At the r²SCAN level, RuScV [Cmcm] shows a quadrupole coupling size (V) of 1.55 MHz, a highest NQR line (V) of 0.331 MHz, a field gradient Vzz (Ru) of -2.46 ×10²¹ V/m², a field gradient's asymmetry (Ru) of 0.32, a quadrupole coupling size (Ru) of 27.3 MHz and a highest NQR line (Ru) of 8.03 MHz.

According to r²SCAN, Ce3Rh2Si2 [Pbcm] has a states at the Fermi level of 1.03 per eV per atom.